{"compound": "PtCuSn2", "space_group": "Pnnm", "system": "(010) surface, 7.0 Å film", "method": "DFT-PBEsol", "surface energy [J/m2]": 1.07}
{"compound": "InGaAlAs3", "space_group": "P3m1", "system": "(11-20) surface, 4.2 Å film", "method": "DFT (LDA)", "remark": "doubtful: it includes the strain energy of another functional's geometry", "surface energy [J/m2]": 0.64}